Simulation summary

[r2SCAN+rVV10] otherwise H-covered Si(001)-2×1, band of the rock of GeH3 bonded to Si (mixed with the motion of the slab's own bonds; 4 modes per cell) at the reacting site after the step Ge2H6(g) → GeH3* + GeH3* (at the two atoms of one dimer (bare Si and bare Si)), 2.4 nm² cell (remark: the product may have lower forms): harmonic wavenumber (intensity-weighted mean) = 471 cm-1, harmonic wavenumber with D in place of H = 391 cm-1
[PBEsol at r2SCAN's lattice] monoclinic HfO2 (P21/c), Si on Hf's site next to W on Hf's site, charge +2, C1 symmetry, local vibrational mode: the highest of 2, mainly a stretch of O-Si (remark: its lab check passed, but had no case like this): harmonic wavenumber = 921 cm-1
[HSE06 at r2SCAN's lattice] 4H-carborundum, Ga-for-Si substitution complexed with a H interstitial, 4H polytype, charge 0, C1 symmetry, local vibrational mode: the 2nd highest of 3, a bend or wag of H across its bond to C: harmonic wavenumber = 1332 cm-1
[DFT (r2SCAN)] low quartz (silicon(IV) oxide), B-for-Si substitution complexed with a Na interstitial, charge 0, C1 symmetry, local vibrational mode: the 2nd highest of 3, in a phonon gap (remark: its lab check passed, but had no case like this): harmonic wavenumber = 960 cm-1, harmonic wavenumber (¹⁰B in place of ¹¹B at the defect's B) = 978 cm-1